Relaxed structures from a DFT study of Al substituting for Si at the (111) twin boundary in MnP-type NiSi

They can include metastable forms and reference structures, such as a clean host or a free molecule. Learned potentials proposed many of the starting structures, and made any amorphous part.

A bicrystal and its third vector (AlNi120Si119), relaxed in r2SCAN:
240
Lattice="10.3848 6.2326 0.0024 -7.9396 6.2326 0.0069 -0.0063 0.0201 25.4202" pbc="T T T"
Ni 0.099 1.312 -0.001
Si -4.03 7.242 1.139
Si 2.077 7.244 1.134
Si 8.186 7.244 1.132
Ni 2.179 2.553 1.295
Si -0.036 3.246 1.3
Si -2.482 4.263 1.329
Si 3.624 4.264 1.33
Ni 0.346 8.785 1.304
Ni 6.456 8.786 1.296
Si -1.869 9.479 1.298
Si 4.24 9.477 1.301
Si 1.793 10.495 1.333
Ni -4.705 5.041 1.544
Ni 1.402 5.043 1.547
Ni 7.511 5.043 1.538
Si 5.773 6.582 1.65
Si -6.443 6.582 1.657
Si -0.336 6.581 1.654
Ni -2.557 6.246 2.493
Ni 3.553 6.247 2.485
Ni 9.661 6.247 2.485
Ni -1.697 2.527 2.754
Ni -3.53 8.76 2.762
Ni 2.578 8.759 2.76
Si 2.134 2.176 3.498
Si 0.307 8.407 3.507
Si 6.412 8.408 3.498
Ni 0.425 3.697 3.672
Ni -1.404 9.927 3.666
Ni 4.699 9.925 3.673
Si -4.292 5.475 3.801
Si 1.816 5.483 3.805
Si 7.924 5.481 3.797
Si -1.824 4.499 3.885
Si 4.285 4.501 3.883
Si 2.451 10.732 3.886
Ni -6.521 6.242 4.005
Ni -0.414 6.242 4.006
Ni 5.695 6.244 3.998
Si -0.303 1.537 4.246
Si -2.137 7.768 4.244
Si 3.969 7.765 4.251
Ni -4.392 7.477 4.99
Ni 1.714 7.476 4.999
Ni 7.826 7.484 4.985
Ni -3.543 3.736 5.237
Ni 2.564 3.742 5.234
Ni 0.733 9.975 5.245
Si 0.31 3.437 5.962
Si -1.525 9.666 5.953
Si 4.585 9.663 5.96
Ni -1.398 4.963 6.173
Ni 4.709 4.969 6.159
Ni 2.882 11.198 6.166
Si -6.111 6.731 6.321
Si -0.004 6.724 6.329
Si 6.105 6.733 6.312
Si -3.655 5.729 6.386
Si 2.456 5.727 6.406
Si 8.571 5.741 6.378
Ni -0.423 1.268 6.532
Ni -2.26 7.492 6.537
Ni 3.846 7.494 6.54
Si 3.976 2.798 6.725
Si -2.137 2.793 6.751
Si 2.141 9.028 6.751
Ni 1.715 2.488 7.467
Ni -0.122 8.722 7.475
Ni 5.988 8.719 7.474
Ni -5.375 4.983 7.715
Ni 0.746 4.975 7.739
Ni 6.857 4.991 7.69
Si -1.524 4.69 8.456
Si 4.594 4.678 8.456
Si 2.761 10.928 8.453
Ni -3.251 6.212 8.698
Ni 2.865 6.201 8.728
Ni 8.976 6.227 8.696
Si -0.006 1.741 8.816
Si -1.84 7.948 8.821
Si 4.273 7.95 8.825
Si -5.476 6.981 8.922
Si 0.638 6.977 8.912
Si 6.741 6.974 8.91
Ni -2.26 2.532 9.039
Ni 3.867 2.512 8.98
Ni 2.032 8.763 9.035
Si 2.16 4.022 9.248
Si -3.965 4.057 9.21
Si 0.346 10.301 9.194
Ni 6.067 3.712 9.856
Ni 4.148 9.931 9.946
Ni -0.146 3.704 9.955
Ni -7.23 6.216 10.211
Ni -1.115 6.213 10.213
Ni 4.996 6.2 10.217
Si -3.348 5.92 11.062
Si 2.783 5.868 11.1
Si 8.875 5.895 11.053
Ni -5.111 7.413 11.183
Ni 1.04 7.432 11.167
Ni 7.132 7.417 11.178
Si 0.627 1.964 11.372
Si -1.812 2.995 11.407
Al 4.318 3.1 11.363
Ni -4.023 3.686 11.413
Si -1.185 8.208 11.362
Si 4.917 8.196 11.379
Si 2.481 9.237 11.408
Ni 0.274 9.919 11.405
Ni 2.013 3.703 11.453
Si -5.756 5.219 11.569
Si 0.338 5.243 11.581
Si 6.455 5.189 11.565
Ni -1.054 1.236 12.713
Ni -1.945 4.934 12.702
Ni -2.858 7.467 12.735
Ni 3.22 7.487 12.719
Ni 2.338 11.176 12.708
Ni 4.189 5.027 12.82
Si -5.756 5.25 13.837
Si 0.353 5.247 13.847
Si 6.461 5.253 13.84
Si 0.643 2.006 14.034
Si -1.806 3.013 14.007
Si 4.311 3.017 14.002
Ni -4.024 3.708 14.008
Ni 2.096 3.713 14.022
Si -1.193 8.241 14.042
Si 4.912 8.233 14.043
Si 2.467 9.253 14.013
Ni 0.253 9.947 14.007
Ni -5.079 7.454 14.247
Ni 7.136 7.453 14.25
Ni 1.021 7.458 14.25
Si -3.344 5.909 14.36
Si 2.753 5.93 14.391
Si 8.875 5.911 14.359
Ni -7.226 6.254 15.19
Ni -1.124 6.254 15.192
Ni 4.99 6.254 15.195
Ni -0.146 3.737 15.471
Ni 5.968 3.739 15.473
Ni 4.131 9.971 15.472
Si -3.981 4.089 16.209
Si 2.125 4.093 16.222
Si 0.299 10.324 16.212
Ni -2.269 2.57 16.378
Ni 3.836 2.575 16.37
Ni 2.008 8.802 16.383
Si -5.49 7.02 16.515
Si 0.614 7.018 16.513
Si 6.726 7.017 16.514
Si -0.017 1.766 16.598
Si -1.855 7.999 16.602
Si 4.26 7.999 16.602
Ni -3.261 6.254 16.71
Ni 2.846 6.259 16.726
Ni 8.958 6.256 16.706
Si -1.537 4.732 16.956
Si 4.571 4.731 16.962
Si 2.741 10.965 16.959
Ni -5.39 5.021 17.699
Ni 0.715 5.021 17.707
Ni 6.828 5.019 17.698
Ni 1.701 2.525 17.955
Ni -0.134 8.759 17.952
Ni 5.978 8.759 17.954
Si -2.147 2.833 18.664
Si 3.959 2.831 18.662
Si 2.127 9.065 18.668
Ni -0.443 1.301 18.88
Ni -2.274 7.533 18.892
Ni 3.833 7.534 18.886
Si -3.668 5.769 19.024
Si 2.44 5.769 19.032
Si 8.55 5.77 19.02
Si -6.128 6.766 19.111
Si -0.022 6.769 19.107
Si 6.088 6.767 19.104
Ni -1.412 5.002 19.248
Ni 4.696 5.001 19.242
Ni 2.865 11.234 19.248
Si 0.293 3.47 19.465
Si -1.54 9.702 19.464
Si 4.571 9.704 19.464
Ni -3.554 3.777 20.175
Ni 2.554 3.777 20.179
Ni 0.721 10.01 20.177
Ni -4.406 7.517 20.434
Ni 1.701 7.518 20.431
Ni 7.81 7.517 20.428
Si -0.318 1.572 21.171
Si -2.151 7.805 21.173
Si 3.958 7.806 21.173
Ni -6.534 6.279 21.427
Ni -0.427 6.28 21.421
Ni 5.682 6.281 21.419
Si -1.837 4.537 21.531
Si 4.271 4.538 21.534
Si 2.439 10.769 21.533
Si -4.304 5.518 21.612
Si 1.803 5.518 21.616
Si 7.912 5.518 21.608
Ni -1.42 9.966 21.749
Ni 0.412 3.732 21.75
Ni 4.689 9.966 21.75
Si 2.123 2.213 21.918
Si 0.292 8.447 21.92
Si 6.401 8.447 21.918
Ni -1.711 2.565 22.659
Ni -3.543 8.799 22.668
Ni 2.566 8.799 22.663
Ni -2.568 6.285 22.941
Ni 3.54 6.286 22.935
Ni 9.648 6.285 22.934
Si -6.455 6.62 23.775
Si -0.347 6.621 23.769
Si 5.761 6.622 23.767
Ni -4.717 5.081 23.871
Ni 1.39 5.081 23.875
Ni 7.499 5.082 23.867
Ni 2.166 2.592 24.12
Si -0.049 3.285 24.119
Si -2.494 4.302 24.085
Si 3.613 4.303 24.087
Ni 0.335 8.825 24.124
Ni 6.443 8.825 24.12
Si -1.881 9.517 24.119
Si 4.228 9.518 24.12
Si 1.782 10.535 24.087
Si -4.042 7.283 24.293
Si 2.066 7.282 24.288
Si 8.174 7.283 24.286
Ni -0.801 5.032 25.42
Ni 5.306 5.033 25.412
Ni -1.738 7.565 25.421
Ni 4.369 7.565 25.419
Ni 3.475 11.264 25.42
